DFT results

Calculations on a pair made of a Ga vacancy and S at the O position (V_Ga–S_O) in β-Ga₂O₃ in C2/m (charge 0, spin 1/2, on the Ga site with 4 O at a mean 1.84 Å and the O site with 3 Ga at a mean 1.87 Å, about C1 symmetry, nucleus: Ga with 6 O at 1.95 to 2.13 Å, 3.43 Å from the atom with the most spin) with DD-PBE0 on HSE06 geometries (remark: a lower, rearranged state exists) yield a nuclear quadrupole coupling constant (NQCC) of gallium-69 of -18.6 MHz and a net unpaired spin inside the atomic Voronoi polyhedron of -0.002 electrons.
Calculations on Cd on Ga's site next to Ge on Ga's site in wurtzite GaN in P63mc (charge +1, spin 1/2, about C1 symmetry, nucleus: Ga with 4 N at 1.92 to 1.97 Å, 1.94 Å from the atom with the most spin) with HSE06 hybrid DFT yield a nuclear quadrupole coupling constant (NQCC) of gallium-69 of -14.1 MHz, a η_Q of 0.54, a net unpaired spin inside the atomic Voronoi polyhedron of -0.005 electrons, a s-projected spin magnetization within the atom's PAW sphere of -0.005 electrons, an integrated p spin density inside the atomic PAW sphere of -0.008 electrons and a d-projected spin magnetization within the atom's PAW sphere of 0.008 electrons.